First-principles data

According to r2SCAN, RbK2Zn2F7 in I4/mmm has a cv at 298 K of 0.636 J/g·K.

At the r2SCAN level, MnCr2Se3S in Cm (at 300 K) shows a frequency below which phonons contribute 50% of κL in 100 nm grains of 75 cm⁻¹ and a frequency below which phonons contribute 90% of κL in 100 nm grains of 143 cm⁻¹.